{"compound": "wurtzite GaN carrying Mg on the cation sublattice at 4.17% site occupancy and O on the anion sublattice at 4.17% site occupancy", "system": "zero pressure, one Ga46Mg2N46O2 SQS, single-domain state", "method": "DFT-PBEsol", "remark": "not checked against measurements", "piezoelectric tensor component e33 [C/m2]": 0.79, "piezoelectric tensor component e31 [C/m2]": -0.44, "piezoelectric tensor component e15 [C/m2]": -0.30, "effective piezoelectric stress coefficient e31,f of a clamped film [C/m2]": -0.65}